With PBE0-D3(BJ), we obtain for gaseous YCl2(OMe) a dipole moment of 3.21 D, a highest occupied molecular orbital (HOMO) energy of -8.36 eV, a calculated ΔE_HOMO-LUMO of 6.07 eV, a zero-point vibrational energy of 113.1 kJ/mol, a S°(298 K) of 405 J/(mol K) and a harmonic frequency of the mode with the highest IR intensity of 1201 1/cm. Calculations on gaseous AlH2(CH2CHCH2) with PBE0-D3(BJ) yield an electric dipole moment of 1.57 D, a highest occupied molecular orbital energy of -6.88 eV, a calculated E_LUMO − E_HOMO of 6.02 eV, a ZPE of 218.9 kJ/mol and a S°(298 K) of 306 J/(mol K). Calculations on gaseous CaMe (name: methylcalcium) with ωB97M-V without VV10//ωB97X-D3(BJ) yield a dipole moment of 2.36 D. With PBE0-D3(BJ), we obtain for gaseous MoCl4(PMe3)2 a dipole moment of 0.33 D, a highest occupied molecular orbital (HOMO) energy of -6.43 eV, a calculated ΔE_HOMO-LUMO of 2.91 eV, a zero-point vibrational energy of 616.1 kJ/mol, a S°(298 K) of 678 J/(mol K) and a harmonic frequency of the mode with the highest IR intensity of 971 1/cm. Calculations on a two-atom system of uncharged Ba and Tl in free space (most stable electronic state found, plus sign indicates excess positive charge on the Tl side) with scalar-relativistic r2SCAN yield an electric dipole moment μ(r = 1.5 Å) of -7.12 D, an electric dipole moment μ(r = 1.6 Å) of -7.43 D, an electric dipole moment μ(r = 1.8 Å) of -7.65 D, an electric dipole moment μ(r = 2 Å) of -7.73 D, an electric dipole moment μ(r = 2.2 Å) of -1.26 D and an electric dipole moment μ(r = 2.4 Å) of -1.87 D. With scalar-relativistic r2SCAN, we obtain for a two-atom system of uncharged Al and Ca in free space (most stable electronic state found, plus sign indicates excess positive charge on the Ca side) an electric dipole moment μ(r = 1.6 Å) of 6.64 D, an electric dipole moment μ(r = 1.8 Å) of 1.22 D, an electric dipole moment μ(r = 2 Å) of 2.08 D, an electric dipole moment μ(r = 2.2 Å) of 3.14 D, an electric dipole moment μ(r = 2.4 Å) of 3.96 D and an electric dipole moment μ(r = 2.6 Å) of 4.54 D. Calculations on gaseous TaF4(NH2) with PBE0-D3(BJ) yield a dipole moment of 2.40 D, a highest occupied molecular orbital (HOMO) energy of -8.99 eV, a calculated ΔE_HOMO-LUMO of 6.77 eV, a zero-point vibrational energy of 91.3 kJ/mol, a S°(298 K) of 368 J/(mol K) and a harmonic frequency of the mode with the highest IR intensity of 691 1/cm. With PBE0-D3(BJ), we obtain for gaseous Ir(EtCp)(chd) (chd: 1,3-cyclohexadiene) a dipole moment of 1.10 D, a highest occupied molecular orbital (HOMO) energy of -5.66 eV, a calculated ΔE_HOMO-LUMO of 5.46 eV, a zero-point vibrational energy of 699.5 kJ/mol, a S°(298 K) of 473 J/(mol K) and a harmonic frequency of the mode with the highest IR intensity of 3030 1/cm.